DFT results

Ag2ZnSiS4 [I-4], +1.6% uniaxial strain along [110] by DFT-PBEsol → strain-induced change in total energy 1.070 meV per atom, stress along the uniaxial loading direction (positive for tension) 1.062 GPa
Pd3Mo [R-3m], strained +4.5% in shear between [1-100] and [11-20] by SevenNet-l3i5 (machine-learned potential) → strain-induced change in total energy 5.882 meV per atom, shearing stress 2.733 GPa
NiMgO2 [I4_1/amd], (001)-plane biaxial strain: +2% by rigid-ion Morse (force field) (remark: not the ground state) → strain-induced change in total energy 7.487 meV per atom, direction-averaged in-plane stress σ_ip (positive for tension) 6.072 GPa
Zn3HgSe2Te2 [R3m], under uniaxial strain of -1% in the [1-100] direction by DFT-PBEsol → strain-induced change in total energy 0.396 meV per atom, stress along the uniaxial loading direction (positive for tension) -0.510 GPa
Al6PdCa [P4/mmm], (001)-plane biaxial strain: -1.6% by vdW-DF-cx (remark: doubtful) → strain-induced change in total energy 2.953 meV per atom
YMg2Si2 [P4/mmm], (001)-plane biaxial strain: -1.6% by PET-OMAD-S (machine-learned potential) → strain-induced change in total energy 5.344 meV per atom, direction-averaged in-plane stress σ_ip (positive for tension) -2.768 GPa
Ge2Si [I4_1/amd], (110)-plane biaxial strain: +1% by GFN1-xTB (tight binding) → strain-induced change in total energy 1.591 meV per atom, direction-averaged in-plane stress σ_ip (positive for tension) 1.061 GPa
Ag2CaBaAs2 [P-3m1], (11-20)-plane biaxial strain: -2% by PET-MAD-S 1.6 (machine-learned potential) → strain-induced change in total energy 6.635 meV per atom, direction-averaged in-plane stress σ_ip (positive for tension) -2.183 GPa
silver aluminum ditelluride (AgAlTe2) [Pmn2_1], (100)-plane biaxial strain: +1.6% by SCAN+rVV10 → strain-induced change in total energy 3.000 meV per atom, direction-averaged in-plane stress σ_ip (positive for tension) 1.117 GPa
zinc telluride (ZnTe) [P6_422], (11-20)-plane biaxial strain: -1.2% by DFT-r2SCAN → strain-induced change in total energy 2.538 meV per atom, direction-averaged in-plane stress σ_ip (positive for tension) -1.318 GPa
MgK2H3F [Immm], (001)-plane biaxial strain: -1% by DFT-r2SCAN → strain-induced change in total energy 0.738 meV per atom, direction-averaged in-plane stress σ_ip (positive for tension) -0.779 GPa
PbHf3O8 [Immm], (001)-plane biaxial strain: -2% by SevenNet-0 (machine-learned potential) → strain-induced change in total energy 15.30 meV per atom, direction-averaged in-plane stress σ_ip (positive for tension) -9.806 GPa